Q: What does DFT (r2SCAN) give for an O atom (bonded to 1 In, 1 Ga and 1 Zn at 1.79 to 2.06 Å) in amorphous phase of InGaZnO<sub>4</sub> (270 K/ps quench) (defect-free, quenched sample 8) (remark: such values missed their lab check; a learned potential made the glass)?
A: The ¹⁷O NMR quadrupolar coupling parameter C_Q is 5.66 MHz and the quadrupolar asymmetry is 0.52.